Calculations on Pb5Se2Te3 (space group No. 71) with HSE06 yield a cell parameter a of 4.501 angstrom, a unit-cell parameter b of 6.404 angstrom, a lattice parameter c of 22.56 angstrom, a mass per unit volume of 8.054 g/cm³, an average nearest-neighbour interatomic distance of 3.135 angstrom and a shortest interatomic distance of 3.079 angstrom.
Calculations on CuCdGaS3 (space group No. 8) with HSE06 yield a calculated Eg of 1.41 eV.
Calculations on Zr8C4O (space group No. 115) with r²SCAN yield a cell parameter a of 4.634 angstrom and a lattice parameter c of 9.587 angstrom.
With r²SCAN, we obtain for Ca4MgTe5 (space group Immm) a bulk modulus B0 of 42 GPa.
Calculations on AgHgS (space group No. 12) with MACE-MPA-0 (machine-learned potential) (remark: doubtful: it relaxed to a cell whose proportions differ from the given one's by over 8%) yield a bulk modulus B0 of 15 GPa.
With MACE-MPA-0 (machine-learned potential), we obtain for a (010)-oriented Ru2Co3Ni2 surface (space group No. 8) (8.9 Å slab) a γ_surf of 2.54 J m⁻².
With PET-MAD-S 1.6 (machine-learned potential), we obtain for an Au-for-Ag substitution (AuAg) (site 1 of 2) in TiAg3Zn12 (space group No. 123) (1 of 6 replaced) a substitutional energy of -0.46 eV.
With r²SCAN, we obtain for Sc6Bi3TeS2 (space group C2/m) an electronic density of states near the Fermi level (within about 0.4 eV) of 0.515 states/eV per atom, a Hill-averaged shear modulus GH of 44.24 GPa, an aggregate Young's modulus Y (VRH) of 110.6 GPa, an alloy formation enthalpy from the R-3m parent compounds Sc2BiTe and Sc2BiS of 23.48 meV atom⁻¹, an isotropic Poisson ratio (VRH) of 0.250 and a longitudinal sound velocity vl (polycrystalline) of 4.542 km/s.